HISS run on hexagonal cesium vanadium trichloride (space group P6_3/mmc, hexagonal), (10-10) facet, 12.4 Å thin film (remark: not the ground state) finished: CBM depth below vacuum = 0.66 eV
PBEsol run on CsK2ScP2O8 (space group P-3m1, trigonal), neutral vacancy on the P sublattice, 28-atom host supercell (remark: doubtful: the cell's symmetry or starting geometry may have kept it from a lower structure) finished: M_tot per cell = 5 μ_B, largest local spin magnetic moment μ_spin = 1.647 μ_B
HSEsol run on La4GeP2 (space group Cmcm, orthorhombic), (110) facet, 8.1 Å thin film finished: calculated band gap = 0.00 eV
N12 run on MnCoAlB2 (space group Amm2, orthorhombic), (010) facet, 10.1 Å thin film (remark: doubtful: it includes the strain energy of another functional's geometry) finished: specific surface energy = 3.48 J/m²
HSE12 run on Sc4IrZn3 (space group P4/mmm, tetragonal), neutral antisite Sc on the Zn sublattice (site 1 of 3), 32-atom host supercell finished: DOS near EF (about ±0.4 eV) = 0.458 states/eV per atom
r2SCAN+D3(BJ) run on Ti3TaSn2 (space group P-3m1, trigonal), neutral antisite Sn on the Ta sublattice, 54-atom supercell, referenced to the pure elements finished: energy of formation = 1.25 eV
r2SCAN run on PdNi2InSb (space group P3m1), neutral In-on-Pd antisite, 30-atom cell finished: DOS near EF (about ±0.4 eV) = 0.470 states/eV per atom
PBEsol run on Mg5HfAu6 (space group P-1), neutral Hf-on-Mg antisite (site 1 of 3), 24-atom cell finished: DOS near EF (about ±0.4 eV) = 0.417 states/eV per atom
HSEsol+SOC run on PdAu2Al6 (space group Immm), (001) surface, 12.6 Å film finished: vacuum work function = 4.58 eV
PET-OMat-S (machine-learned potential) run on Cs2KRhCl6 (space group Fm-3m, cubic), neutral vacancy on the Cs sublattice, 40-atom supercell, referenced to the pure elements finished: energy of formation = 3.92 eV
PBEsol run on CrCo3 (space group Pm-3m, cubic), Nb on the Cr site, 1 out of 8 (remark: doubtful) finished: DOS near EF (about ±0.4 eV) = 1.247 states/eV per atom, M_tot per cell = 2.033 μ_B, largest local spin magnetic moment μ_spin = 1.035 μ_B
optPBE-vdW run on FePtPdNi5 (space group Amm2, orthorhombic), Zn on the Pt site, 1 out of 4 (remark: doubtful: the average over energy may be far from the value at the Fermi level itself, and can even change the other way) finished: spin polarization ratio near the Fermi energy = -45.57 %
r2SCAN+SOC run on VMo6 (space group R-3m), (0001) surface, 12.6 Å film finished: vacuum work function = 3.98 eV
PBEsol run on AgNi2GaF8 (space group Cmmm), neutral F vacancy (4-fold site), 24-atom cell, from the pure elements finished: energy of formation = 2.62 eV
optB86b-vdW run on CuAu-type LiBi, (110) facet, 21.3 Å thin film finished: vacuum work function = 3.91 eV
HISS run on CuC2NH2Br (space group P-1, triclinic), two-dimensional crystal, 2 monolayers finished: calculated band gap = 2.47 eV